First-principles data

Calculations on a short-circuited Mo(110)/Hf$_{0.5}$Zr$_{0.5}$O$_{2}$(001)/Mo(110) capacitor with a polar Pca2_1 film (8 cation planes thick, ordered alloy, bcc Mo strained to fit the film, abrupt single-domain model, polarization counted from cubic fluorite, with 1/2 F added for each outermost cation at its top interface, at the top electrode) with PBEsol with a finer k-mesh on r²SCAN+rVV10 geometries (remark: the same calculation in r2SCAN+rVV10 missed its lab check; includes any change in the interface's bonding) yield a change in the electron barrier on polarization switching (pointing away from the electrode minus toward it) of -0.32 eV. Calculations on a short-circuited W(110)/Hf$_{0.5}$Zr$_{0.5}$O$_{2}$(001)/W(110) capacitor with a polar Pca2_1 film (8 cation layers thick, ordered alloy under +1% biaxial strain, bcc W strained to match the film, abrupt interfaces, single domain, polarization relative to cubic fluorite) with r²SCAN+rVV10 (remark: this method missed its lab check; includes any change in the interface's bonding) yield a change in the electron barrier on polarization switching (pointing away from the electrode minus toward it) of -0.31 eV, a change in the electron barrier on polarization switching (pointing away from the electrode minus toward it, scaled to a thick film) of -0.27 eV and an effective screening length of -0.024 Å. Calculations on (001)-oriented polar orthorhombic Hf$_{0.5}$Zr$_{0.5}$O$_{2}$ (space group Pca2_1) between short-circuited titanium-terminated TiN(111) electrodes (8 cation planes thick, ordered alloy, rock-salt TiN strained to fit the film, abrupt single-domain model, polarization counted from cubic fluorite, with 1/6 O added for each outermost cation at its top interface, at the top electrode) with LDA on r²SCAN+rVV10 geometries (remark: the same calculation in r2SCAN+rVV10 missed its lab check; sensitive to spin; includes any change in the interface's bonding) yield a change in the electron barrier on polarization switching (pointing away from the electrode minus toward it) of -0.08 eV.